Within hybrid DFT (HSE06), FrAuS2 (Cmcm) is found to have a calculated bandgap energy of 2.06 eV.
Within DFT (r2SCAN), ScMgAu (Pnma) is found to have a calculated Eg (with SOC) of 0.00 eV.